SnMgTe$_{2}$ [R$\bar{3}$m, rhombohedral], at 0.5 GPa / HSE12s / density of states within about 0.2 eV of the Fermi level 0.014 states/eV per atom
BaCu2GaS4 [I-42m] / optB88-vdW / density of states within about 0.2 eV of the Fermi level 0.480 states/eV per atom
SnGaTi$_{4}$ [P$\bar{6}$m2, hexagonal] / GGA-PBEsol / density of states within about 0.2 eV of the Fermi level 1.027 states/eV per atom
HfSi [Fm-3m] / DFT-LDA / density of states within about 0.2 eV of the Fermi level 0.262 states/eV per atom / mean Fermi velocity 4.469 10⁵ m/s / energy relative to the Pnma structure 293.9 meV/atom
RhYC$_{2}$ [Amm2, orthorhombic], +2% uniaxial strain along [010] / GGA-PBEsol / density of states within about 0.2 eV of the Fermi level 0.210 states/eV per atom / mean Fermi velocity 3.575 10⁵ m/s / energy relative to the unstrained cell 3.590 meV/atom / uniaxial stress, positive in tension 4.446 GPa
AlCaSr [P4/nmm, tetragonal] / r²SCAN / density of states within about 0.2 eV of the Fermi level 0.874 states/eV per atom
Sn3Ge6Si [R3m] / HSE / density of states within about 0.2 eV of the Fermi level 0.022 states/eV per atom
Cu$_{2}$TaTi [Pmmm, orthorhombic] / r²SCAN / density of states within about 0.2 eV of the Fermi level 0.912 states/eV per atom / mean Fermi velocity 4.103 10⁵ m/s
1T-titanium disulfide, +3.38% shear strain between [11-20] and [1-100] / GFN1-xTB (tight binding) / density of states within about 0.2 eV of the Fermi level 1.657 states/eV per atom / mean Fermi velocity 0.493 10⁵ m/s / energy relative to the unstrained cell 2.823 meV/atom / shear stress 1.532 GPa
VSi2 [Fddd], -1.5% biaxial strain in the (100) plane / GGA-PBEsol / density of states within about 0.2 eV of the Fermi level 0.509 states/eV per atom / energy relative to the unstrained cell 8.149 meV/atom / mean in-plane stress, positive in tension -7.224 GPa
Ga$_{4}$NP$_{2}$Sb [P3m1, trigonal], +1% uniaxial strain along [1-100] / HISS / density of states within about 0.2 eV of the Fermi level 0.069 states/eV per atom / energy relative to the unstrained cell 0.324 meV/atom / uniaxial stress, positive in tension 0.501 GPa
MoCu [P4/mmm], on the lattice of MoIr / SCAN / density of states within about 0.2 eV of the Fermi level 0.823 states/eV per atom / mean Fermi velocity 4.768 10⁵ m/s
Al$_{4}$CuMg [C2/m, monoclinic] / r²SCAN / density of states within about 0.2 eV of the Fermi level 0.345 states/eV per atom
NbAsS [Immm, orthorhombic], on the lattice of NbPS / BEEF-vdW / density of states within about 0.2 eV of the Fermi level 0.677 states/eV per atom
PdPtLa$_{2}$P$_{2}$ [P$\bar{6}$m2, hexagonal], +2% biaxial strain in the (0001) plane, other dimensions held / DFT-LDA / density of states within about 0.2 eV of the Fermi level 0.314 states/eV per atom / energy relative to the unstrained cell 15.57 meV/atom / mean in-plane stress, positive in tension 6.169 GPa
Hf$_{2}$GeN [P6$_{3}$/mmc, hexagonal] / r2SCAN+SOC / density of states within about 0.2 eV of the Fermi level 0.342 states/eV per atom
AlGa$_{2}$ZnCa [I$\bar{4}$m2, tetragonal], +3% biaxial strain in the (001) plane / r²SCAN / density of states within about 0.2 eV of the Fermi level 0.233 states/eV per atom / mean in-plane stress, positive in tension 3.758 GPa
RhTa$_{4}$ [I4/m, tetragonal] / GGA-PBEsol / density of states within about 0.2 eV of the Fermi level 0.661 states/eV per atom
WC-type ZrSe [P-6m2] / LDA+SOC / density of states within about 0.2 eV of the Fermi level 0.122 states/eV per atom
GaInS$_{2}$ [I4/mcm, tetragonal] / GGA-PBEsol / density of states within about 0.2 eV of the Fermi level 0.073 states/eV per atom / shear modulus (Hill average) 25.34 GPa / Young's modulus (Hill average) 62.41 GPa / elastic constant C11 72.41 GPa / elastic constant C12 23.96 GPa / elastic constant C13 12.05 GPa
Ag$_{3}$YGe [P4mm, tetragonal] / r2SCAN+SOC / density of states within about 0.2 eV of the Fermi level 0.483 states/eV per atom
VSi [P2$_{1}$3, cubic], on the lattice of CrSi / r²SCAN / density of states within about 0.2 eV of the Fermi level 0.405 states/eV per atom
Sn$_{2}$Ti$_{3}$Zr$_{3}$Si [P$\bar{6}$2m, hexagonal] / r²SCAN / density of states within about 0.2 eV of the Fermi level 0.515 states/eV per atom
Ag$_{2}$Ca [Imma, orthorhombic], +3% biaxial strain in the (010) plane / BEEF-vdW / density of states within about 0.2 eV of the Fermi level 0.378 states/eV per atom / energy relative to the unstrained cell 12.21 meV/atom / mean in-plane stress, positive in tension 2.633 GPa
Mo$_{2}$Zr$_{2}$C$_{3}$Si [Imm2, orthorhombic] / r²SCAN / density of states within about 0.2 eV of the Fermi level 0.519 states/eV per atom
Nb2TeSe3 [P3m1] / HISS / density of states within about 0.2 eV of the Fermi level 0.758 states/eV per atom
Co$_{8}$Pd [I4/mmm, tetragonal], +3% biaxial strain in the (001) plane / GGA-PBEsol / density of states within about 0.2 eV of the Fermi level 1.098 states/eV per atom / spin polarisation near the Fermi level -72.07 % / largest spin moment on one atom 1.749 μB / energy relative to the unstrained cell 15.36 meV/atom / mean in-plane stress, positive in tension 6.626 GPa
HfSi$_{4}$C$_{5}$ [Cm, monoclinic], on the lattice of GeSi4C5 / GGA-PBEsol / density of states within about 0.2 eV of the Fermi level 0.252 states/eV per atom
HfTiSb [I4/mmm, tetragonal] / WC / density of states within about 0.2 eV of the Fermi level 1.024 states/eV per atom
ZnAgPd [I4mm, tetragonal] / r2SCAN-L / density of states within about 0.2 eV of the Fermi level 0.282 states/eV per atom / mean Fermi velocity 9.072 10⁵ m/s
Ag2CuRu [P4mm] / HSE03 / density of states within about 0.2 eV of the Fermi level 0.652 states/eV per atom / mean Fermi velocity 4.543 10⁵ m/s
HfTaWMo [Pmmm], on the lattice of TiTaWMo / r²SCAN / density of states within about 0.2 eV of the Fermi level 1.077 states/eV per atom / mean Fermi velocity 5.676 10⁵ m/s / Drude plasma energy (mean over directions) 8.689 eV / resistivity times mean free path, ρλ (mean over directions) 4.654 10⁻¹⁶ Ω m²